DFT results

When the Au-Al compound Au₂Al in P2₁/m, monoclinic is calculated with HSE, the volume is 17.1 Å³ per atom. We ran HSE on Cd2MgS2Te in P3m1 and found that its theoretical band gap is 1.01 eV. We ran optB86b-vdW+U on beryllium zinc selenide (BeZnSe₂) in Pna2₁, orthorhombic (at 6 GPa) and found that its theoretical smallest direct gap is 3.015 eV. When ScAgS2 in P-421m is calculated with r²SCAN+rVV10, the hole mass (harmonic mean over directions) is 0.575 m_e. We ran r²SCAN+rVV10 on NiPSe₃ in C2/m, monoclinic (+2.4% isotropic strain within the (001) plane) (remark: not the ground state) and found that its longest distance from Se to its first shell of neighbours is 2.227 Å and its strain normal to the (001) plane is -1.067 %. When the La-In compound LaIn₂ in Fd3̄m, cubic is calculated with AM05, the energy of formation is -0.54 eV per atom. We ran HSE on barium titanium tantalum oxide (BaTiTa₂O₈) in P3̄m1, trigonal (remark: without LO-TO splitting) and found that its top optical phonon is 1000 cm⁻¹. We ran HSE on the W-Ti-Cr compound W₂TiCr₃ in Amm2, orthorhombic and found that its energy of formation is 0.55 eV per atom. When ordered RhBiSe₀.₇₅S₀.₂₅ in R3, rhombohedral is calculated with GGA-PBEsol, the energy of formation is -0.44 eV per atom. We ran r²SCAN on Sc2InGa2N5 in C2/m (remark: without LO-TO splitting) and found that its top optical phonon is 671 cm⁻¹. When TaTe4 in P4/mcc (+3.38% shear strain between [110] and [001]) is calculated with r²SCAN, the energy relative to the unstrained cell is 1.573 meV/atom and the shear stress is 0.496 GPa. We ran mBEEF on Cu3Rh2Pt in P3m1 and found that its energy of formation is 0.02 eV per atom.